Simulation summary

HSE run on BiLiCs2Cl6 [#225] finished: computed E_g (direct) = 4.923 eV, isotropic shear modulus μ (Hill approximation) = 9.37 GPa, polycrystalline Young's modulus (Hill) = 24.28 GPa, elastic stiffness constant C11 = 28.92 GPa, elastic stiffness constant C12 = 15.26 GPa, elastic stiffness constant C44 = 11.58 GPa